Simulation summary

Q: What does r2SCAN meta-GGA give for a Zn atom (bonded to 4 O; 2.93 Å from the defect) at interstitial H (charge +1; as a hydroxyl; nearest metals Zn at 2.4 Å, Ga at 2.5 Å, In at 2.8 Å, In at 2.9 Å and Zn at 2.9 Å) in amorphous InGaZnO4 (remark: such values missed their lab check; a learned potential made the glass; includes a lasting rearrangement of the glass)?
A: The quadrupole coupling C_Q of ⁶⁷Zn is 16.0 MHz and the field-gradient asymmetry η is 0.33.